First-principles data

Compound	Case	Method	Remark	ΔΔE_ads vs. clean surface (positive = weaker binding) [eV]
adsorbed O atom on the (211) surface of Ir precovered with 1.6 CF3C(O)CHC(O)CF3 per nm²	1.82 nm² cell, hfac: hexafluoroacetylacetonate	rev-vdW-DF2	this method missed its lab check on clean surfaces; the clean surface's cell may differ in width	0.22
HCOO on the (321) surface of molybdenum precovered with 3.0 (CH3)3CN species per nm²	surface cell area 1.67 nm²	optB88-vdW//rev-vdW-DF2	the same calculation in rev-vdW-DF2 missed its lab check on clean surfaces; the layer rearranges into a higher form than its reference, and a lower one may exist; the layer has a lower arrangement that the search missed; the search may have missed a lower arrangement of the layer; the clean surface's cell may differ in width	0.07
AlH(CH3)* on Al/Sc-terminated Al3Sc(111) precovered with 8.6 CH3/nm²	surface cell area 1.16 nm²	RPBE//rev-vdW-DF2	the same calculation in rev-vdW-DF2 missed its lab check on clean surfaces; the layer rearranges into a higher form than its reference, and a lower one may exist; an adsorbed state may be short-lived	1.87
Ru(Me-amd)(CO)2 adsorbed on Ru(10-15) precovered with 23.6 B per nm²	1.69 nm² cell, Me-amd: N,N'-dimethylacetamidinate	optB88-vdW//rev-vdW-DF2	the same calculation in rev-vdW-DF2 missed its lab check on clean surfaces; the search may have missed a lower arrangement of the layer; it binds differently on the clean surface	0.09
SiH3Cl adsorbed on Si-terminated IrSi(011) (axes b < a < c) precovered with 2.5 CH2CHCH2 per nm²	surface cell area 1.57 nm²	rev-vdW-DF2	this method missed its lab check on clean surfaces; an adsorbed state may be short-lived	0.08
Ni(iPr-dad)2 adsorbed on Ni/Si-terminated NiSi(111) precovered with 3.9 Cl per nm²	1.54 nm² cell, iPr-dad: 1,4-diisopropyl-1,4-diazabutadiene	rev-vdW-DF2	this method missed its lab check on clean surfaces; includes a transfer of charge that depends on the cell, and is probably overstated; the search may have missed a lower arrangement of the layer; it binds differently on the clean surface	0.46
HI adsorbed on Rh(111) precovered with 9.9 CO per nm²	1.01 nm² cell	optB88-vdW//rev-vdW-DF2	the same calculation in rev-vdW-DF2 missed its lab check on clean surfaces; the layer rearranges into a higher form than its reference, and a lower one may exist; an adsorbed state may be short-lived	0.33
MoI4 on the Si-terminated (110) surface of Mo3Si precovered with 14.8 H/nm²	surface cell area 1.35 nm²	optB88-vdW//rev-vdW-DF2	the same calculation in rev-vdW-DF2 missed its lab check on clean surfaces; the layer rearranges into a higher form than its reference, and a lower one may exist; an adsorbed state may be short-lived; it may split as it lands	0.88
H2O adsorbed on Ru/Si-terminated CsCl-type RuSi(110) precovered with 14.4 Si per nm²	surface cell area 0.97 nm²	r2SCAN+rVV10//rev-vdW-DF2	the same calculation in rev-vdW-DF2 missed its lab check on clean surfaces; it binds differently on the clean surface	0.34
SiH3N(CH3)2 adsorbed on Si-terminated CoSi2(111) precovered with 2.7 Me-amd per nm²	1.49 nm² cell, Me-amd: N,N'-dimethylacetamidinate	RPBE//rev-vdW-DF2	the same calculation in rev-vdW-DF2 missed its lab check on clean surfaces; an adsorbed state may be short-lived; the layer has a lower arrangement that the search missed; the clean surface's cell may differ in width; it binds differently on the clean surface	0.35
adsorbed Co(CO)(NO) on CoAl(110) (mixed Al/Co termination, O precoverage 11.0 nm⁻²)	surface cell area 0.91 nm²	rev-vdW-DF2	this method missed its lab check on clean surfaces; the surface itself rearranges; a ligand is bound by another atom than usual	0.91
Al(N(CH3)2)3 adsorbed on Al/Ni-terminated NiAl(110) precovered with 4.3 N(CH3)2 per nm²	surface cell area 1.64 nm²	RPBE//rev-vdW-DF2	the same calculation in rev-vdW-DF2 missed its lab check on clean surfaces; the search may have missed a lower arrangement of the layer; it binds differently on the clean surface	1.15